Computed values

[r2SCAN] Cs3KRb2Te6 (Imm2): hole eff. mass (directional harmonic avg.) = 1.227 mₑ
[r2SCAN] K3Ag2AuAs2 (C2/m), +2.4% biaxial strain in the (001) plane, other dimensions held: hole eff. mass (directional harmonic avg.) = 0.603 mₑ, ΔE vs. the undeformed cell = 5.137 meV per atom, average in-plane stress (σ_xx + σ_yy)/2 (tensile > 0) = 1.201 GPa
[r2SCAN] monoclinic Ba3SrPd4Te4 (C2), (010) biaxial strain, ε = +0.75%: hole eff. mass (directional harmonic avg.) = 0.218 mₑ, ΔE vs. the undeformed cell = 0.819 meV per atom, average in-plane stress (σ_xx + σ_yy)/2 (tensile > 0) = 0.652 GPa
[r²SCAN+D3(BJ)-ATM] monoclinic C20H8S2 (P2_1/c) (remark: doubtful): hole eff. mass (directional harmonic avg.) = 2.692 mₑ